Simulation summary

Within PBE+D3(BJ), BiCuBr2I2 (No. 10) (at 4.5 GPa) is found to have a maximum first-shell I–neighbour separation r_max of 3.006 Å and a ΔV/V_0 of -13.43 %. Within PBEsol, SnCs2Br3I3 (No. 42) is found to have a maximum first-shell I–neighbour separation r_max of 2.858 Å. Within PBE+D3(BJ), CdGeI4 (No. 6) (-1.5% uniaxial strain along [010]) is found to have a maximum first-shell I–neighbour separation r_max of 3.019 Å and a mean strain normal to the load axis of 0.422 %. beta-BiI (No. 12) (+1% biaxial strain in the (100) plane) was studied in r2SCAN+D3(BJ), where its maximum first-shell I–neighbour separation r_max equals 3.128 Å. Within r2SCAN, InI (Cmcm) (at 6 GPa) is found to have a maximum first-shell I–neighbour separation r_max of 3.265 Å and a ΔV/V_0 of -18.91 %. Within PBE+D3(BJ), TiZrN2I2 (No. 25) (-2.4% uniaxial strain along [100]) is found to have a maximum first-shell I–neighbour separation r_max of 3.180 Å and a mean strain normal to the load axis of 0.599 %. Within r2SCAN, Rb12IClBr10 (No. 12) (at 3 GPa) is found to have a maximum first-shell I–neighbour separation r_max of 3.990 Å and a ΔV/V_0 of -11.98 %. Within PBEsol, Ag4RbCsI6 (No. 38) (-1.2% uniaxial strain along [010]) is found to have a maximum first-shell I–neighbour separation r_max of 2.918 Å and a mean strain normal to the load axis of 0.434 %.